{"formula": "Mg2CuIn8", "sg": "P4/mmm", "xc": "r²SCAN", "plasma frequency [eV]": 7.66, "rms Fermi velocity [×10⁵ m/s]": 11.5, "resistivity times mean free path [×10⁻¹⁶ Ω m²]": 10.1, "lowest plasma frequency [eV]": 7.59, "highest plasma frequency [eV]": 7.69, "resistivity times mean free path along best axis [×10⁻¹⁶ Ω m²]": 10.0}
{"formula": "Hf4FeCo2", "sg": "R-3m", "xc": "r²SCAN", "plasma frequency [eV]": 2.90, "rms Fermi velocity [×10⁵ m/s]": 3.14, "resistivity times mean free path [×10⁻¹⁶ Ω m²]": 20.1, "lowest plasma frequency [eV]": 2.81, "highest plasma frequency [eV]": 2.95, "resistivity times mean free path along best axis [×10⁻¹⁶ Ω m²]": 19.7}
{"formula": "YPt2Zn4", "sg": "P42/mnm", "xc": "r²SCAN", "plasma frequency [eV]": 5.07, "rms Fermi velocity [×10⁵ m/s]": 7.03, "resistivity times mean free path [×10⁻¹⁶ Ω m²]": 14.3, "lowest plasma frequency [eV]": 4.60, "highest plasma frequency [eV]": 5.91, "resistivity times mean free path along best axis [×10⁻¹⁶ Ω m²]": 11.4}
{"formula": "LaNiRhGaP", "sg": "P4/nmm", "xc": "r²SCAN", "plasma frequency [eV]": 4.49, "rms Fermi velocity [×10⁵ m/s]": 4.11, "resistivity times mean free path [×10⁻¹⁶ Ω m²]": 10.9, "lowest plasma frequency [eV]": 3.80, "highest plasma frequency [eV]": 4.79, "resistivity times mean free path along best axis [×10⁻¹⁶ Ω m²]": 10.1}